Rh(100) with adsorbed cyclo-CCHCHCHCHCH by optB88-vdW//rev-vdW-DF2 (remark: the same calculation in rev-vdW-DF2 missed its lab check) → E_f (vs. CH4(g), H2(g)) 4.97 eV
clean m-HfO2(001), O atom (bonded to C, and to 2 Hf of the surface) of intact adsorbed hexafluoroacetylacetone (enol), surface coverage 0.95 nm⁻² by PBEsol ΔSCF on r2SCAN+rVV10 geometries (remark: not checked against measurements; the surface is metastable, as it has a lower form; at best metastable, as a reacted form is lower; a bond of the surface opens) → ΔEB(O 1s) vs. O bonded to C in gas-phase Hhfac -0.94 eV
a-GaZnO (Ga:Zn = 1:5), Zn atom (with a share of the trapped electrons; neighbours O at 1.96, 1.99 and 2.07 Å; nearest metal Zn at 2.43 Å; 3.03 Å from the defect) at interstitial H (charge -1; as a hydroxyl; nearest metals Zn at 2.2 Å, Zn at 2.4 Å, Zn at 2.4 Å, Zn at 2.4 Å and Zn at 2.8 Å) by HSE06 ΔSCF on r2SCAN geometries (remark: not checked against measurements; a learned potential made the glass; it may ionize in a larger cell; metals trap two of the electrons, and in HSE06 such forms are almost never as stable as charge +1; includes a lasting rearrangement of the glass; without the cell's charged background, about 0.2 eV higher per unit of positive charge) → XPS chemical shift ΔEb of the Zn 2p level relative to its mean in the defect-free film -0.75 eV
a 6-atom Nb cluster on bare GaAs(110), unreacted with the surface by r2SCAN+rVV10 (remark: this method missed its lab check; an atom lies within the surface; a larger cell may hold a lower, longer shape; rests on an intact structure that is metastable against reacting with the surface; the flat form isn't level) → heaped or upright minus flat-lying energy difference -1.44 eV
low quartz (silica), B_Si-Ge_Si, μ_tot(q = +1) = 2 μB, μ_tot(q = 0) = 1 μB, q = 0 in a metastable atomic configuration by HISS (remark: such values missed their lab check) → reorganization energy in charge state 0, from the optimized geometry of charge state +1 2.17 eV
tetragonal rutile tin dioxide, Cd_Sn, charge +1, spin 3/2, about C1 symmetry, nucleus: Sn with 6 O at 1.99 to 2.12 Å, 2.12 Å from the atom with the most spin by r2SCAN on HSE06 geometries → site spin magnetisation (Voronoi-cell integration) -0.008 electrons
gas-phase silyl group transfer between MoBr4 and Si2Cl6 producing Mo(SiCl3)Br3 and SiBrCl3 by PW6B95-D3(BJ)//ωB97X-D3(BJ) (remark: not checked against measurements) → enthalpy of activation at 298 K (triplet pathway, from separated reactants) 139.1 kJ mol⁻¹
3C-SiC (F-43m), B on C's site next to B on C's site, 3C polytype, charge -1, spin 1/2, about C2v symmetry, nucleus: Si with 3 C at 1.89 to 1.90 Å and 1 B at 1.92 Å, 1.92 Å from the atom with the most spin, mean of 4 alike by DD-PBE0 on HSE06 geometries (remark: the isotropic part lacks core polarization) → A_iso(²⁹Si) 13.2 MHz, anisotropic HF interaction constant b for ²⁹Si (defined by A∥ = a + 2b) 0.36 MHz
diamond-cubic germanium (No. 227), C_i, at the measured lattice, charge +1, spin 1/2, about C2v symmetry, nucleus: Ge with 1 C at 1.86 Å and 2 Ge at 2.39 Å, 1.86 Å from the atom with the most spin by DD-PBE0 on HSE06 geometries → site spin magnetisation (Voronoi-cell integration) 0.002 electrons
a-InZnO (In:Zn = 1:3), O atom (bonded to 1 In and 3 Zn; 3.11 Å from the defect) at interstitial H (charge -1; as a hydroxyl; nearest metals Zn at 2.5 Å, Zn at 2.6 Å, Zn at 2.7 Å, Zn at 2.7 Å and Zn at 2.8 Å) by HSE06 on r2SCAN geometries (remark: such values missed their lab check; a learned potential made the glass; it may ionize in a larger cell; metals trap two of the electrons, and in HSE06 such forms are almost never as stable as charge +1; includes a lasting rearrangement of the glass) → ¹⁷O C_Q 2.12 MHz
adsorbate-free α-Al2O3(1-102), etch step Cl2(g) → Cl (on 1 Al) + Cl (on 1 O) (Cl2 breaking its Cl-Cl bond), computational cell spanning 1.22 nm² in the surface plane by transition-state theory on rev-vdW-DF2//r2SCAN+rVV10 (remark: not checked against measurements; a lower path may exist) → log₁₀ of the barrier-crossing rate (s⁻¹ per free site) from the gas phase at 600 °C and 1 Torr 3.8, decadic logarithm of the barrier-crossing rate constant in s⁻¹ from the adsorbed state at 25 °C 4.9, decadic logarithm of the barrier-crossing rate constant in s⁻¹ from the adsorbed state at 250 °C 8.0, decadic logarithm of the barrier-crossing rate constant in s⁻¹ from the adsorbed state at 600 °C 9.6
the fourth transition state in the aqueous cleavage of the Si-O bond of Si(OSiH3)3-OH (a cluster model of SiO2) by water (helped by ethylenediamine), 3 further explicit waters, etchant at 1 mol/L, associative path; at this point: Si-O breaks and H transfer by B3LYP-D4/C-PCM → Si(central)–O(leaving) bond length 2.279 Å, magnitude of the imaginary wavenumber 112 cm^-1
hexagonal lanthana (No. 164), Ni_La, charge +1, spin 2, about Cs symmetry, nucleus: La with 7 O at 2.35 to 2.79 Å, 3.93 Å from the atom with the most spin, mean of 2 alike by HSE06 hybrid DFT (remark: hardly checked against measurements for such a metal; a lower, rearranged state exists; the isotropic part lacks core polarization) → isotropic hyperfine constant a_iso of ¹³⁹La 4.62 MHz, b(¹³⁹La) (A∥ = a_iso + 2b) 0.95 MHz
bare β-Ga2O3 (010) surface, N atom (bonded to 2 C, and to Ga of the surface) of intact adsorbed pyridine, surface coverage 0.73 nm⁻² by r2SCAN ΔSCF on r2SCAN+rVV10 geometries (remark: not checked against measurements; the surface is metastable, as it has a lower form) → initial-state part of the N 1s shift (relative to N bonded to 2 C in gaseous pyridine) 3.24 eV
reaction Ru(chd)(CO)3* → Ru(cyclo[CH2CHCHCHCHCH])(CO)3* + H* on Al-terminated RuAl(100) precovered with 16.1 H per nm², 1.61 nm² cell, chd: 1,3-cyclohexadiene by harmonic transition-state theory on rev-vdW-DF2 (remark: this method missed its lab check on clean surfaces' barriers; any barrier to entering the layer is left out; may be too fast, as any rise to the separated fragments isn't counted) → log10(sr) at 300 °C, with sr the reactive sticking coefficient without blocking by the layer -0.1
reactant complex of the gas-phase protolysis Rh(acac)(cod) + H2O2 → Rh(OOH)(cod) + Hacac, singlet; Hacac: acetylacetone (enol), acac: acetylacetonate, cod: 1,5-cyclooctadiene by ωB97X-D3(BJ) → ΔS(298 K, 1 bar) relative to separated reactants -146.5 J/(mol K), net Hirshfeld charge on the first reactant moiety 0.09 e